{"compound": "ScHS", "space_group": "P42mc", "method": "r²SCAN", "magnetization M [μB/atom]": 0.00}
{"compound": "Ba3HfNb4O15", "space_group": "P4bm", "method": "r²SCAN", "magnetization M [μB/atom]": 0.00}
{"compound": "Tc7Ni", "space_group": "P-6m2, hexagonal", "method": "r²SCAN", "magnetization M [μB/atom]": 0.00}
{"compound": "LaPtSb", "space_group": "P63mc", "method": "r²SCAN", "magnetization M [μB/atom]": 0.00}
{"compound": "SrNd3Te4", "space_group": "P63mc", "method": "r²SCAN", "remark": "4f moments left out", "magnetization M [μB/atom]": 0.00}
{"compound": "LaNbO4", "space_group": "P2/c, monoclinic", "method": "r²SCAN", "magnetization M [μB/atom]": 0.00}
{"compound": "LaRuRh2Si2", "space_group": "Imma, orthorhombic", "method": "LDA", "magnetization M [μB/atom]": 0.00}
{"compound": "KRaHgAs", "space_group": "F-43m, cubic", "method": "r²SCAN+rVV10", "magnetization M [μB/atom]": 0.00}
{"compound": "CsAl3SnSb2", "space_group": "Ama2, orthorhombic", "method": "r²SCAN", "magnetization M [μB/atom]": 0.00}
{"compound": "Fe2AlSi3", "space_group": "P21/c, monoclinic", "method": "r²SCAN", "magnetization M [μB/atom]": 0.00}
{"compound": "PdSnS", "space_group": "Pca21, orthorhombic", "method": "rev-vdW-DF2", "magnetization M [μB/atom]": 0.00}
{"compound": "Na2TaWO6", "space_group": "R-3, rhombohedral", "method": "r²SCAN", "magnetization M [μB/atom]": 0.00}
{"compound": "delafossite AgCoO2", "space_group": "R-3m, rhombohedral", "method": "r²SCAN+U", "magnetization M [μB/atom]": 0.00}
{"compound": "CuPdTe2", "space_group": "P-3m1", "method": "GGA-PBEsol", "magnetization M [μB/atom]": 0.00}
{"compound": "TaMnCo6", "space_group": "Fm-3m, cubic", "method": "r²SCAN", "magnetization M [μB/atom]": 1.45}
{"compound": "InSbS3", "space_group": "P21/m, monoclinic", "method": "r²SCAN+rVV10", "magnetization M [μB/atom]": 0.00}